DFT results

Formula; Functional; C–O bond length in the adsorbate [angstrom]
Hf(CH3O)(MeCp) adsorbed on Si-terminated HfSi(210) (axes b < c < a); rev-vdW-DF2; 1.43